Calculated properties

Sr4Pd3AuZn4 (Pm, no. 6)
functional: PET-OMat-S (machine-learned potential)
shear modulus (Hill average): 19.17 GPa
Young's modulus (Hill average): 50.87 GPa
highest zone-centre vibration of the computed cell: 148.7 cm⁻¹
energy of mixing from SrPdZn and SrAuZn in the Pnma structure: 4.609 meV/atom
Poisson's ratio (Hill average): 0.327
longitudinal speed of sound in a polycrystal: 3.337 km/s

SrAl (R-3m, no. 166), (11-20) slab, thickness t = 11.2 Å
functional: r²SCAN
density of states within about 0.2 eV of the Fermi level: 0.812 states/eV per atom

cubic SrTiO3 (Pm-3m, no. 221), strontium-site erbium, sublattice concentration 1/8
functional: GGA-PBEsol
remark: doubtful
net spin moment of the cell: 2.54 μB
largest spin moment on one atom: 2.515 μB

Zr3TaSe7Te (Cm), neutral Zr interstitial, 36-atom cell, from the pure elements
functional: rVV10
formation energy: -1.49 eV